DFT results

compound; space group; system; functional; EA [eV]; expt.
rhombohedral MgHgSe2 (11-20); R3m, #160; 6.4 Å thick layer; r2SCAN meta-GGA; 4.10; -
monoclinic arsenic selenide (As2Se3); P21/c, #14; atomically thin sheet, 1L; DFT-LDA; 4.09; -
monoclinic Na2CoGaO4 (010); C2/m, #12; 5.9 Å thick layer; HSE06 hybrid DFT; 2.36; -
SnGeSi; Cm; (010) surface, 8.4 Å film, hydrogen-capped; DFT (PBEsol); 3.39; -
MgCdTe2; P3m1; (11-20) surface, 9.2 Å film; WC; 3.35; -
zinc-blende CdS; F-43m; (110) surface, 16.8 Å film; HSE06@PBE; 4.43; CdS (P63mc): electron affinity 4.5 eV (n-type)
Al2PAs; R3m; (11-20) surface, 9.9 Å film; DFT (PBEsol); 4.73; -
zinc-blende AlAs; F-43m; (110) surface, 14.2 Å film; HSE06@PBE; 4.21; AlAs (F-43m): electron affinity 3.5 eV (300 K)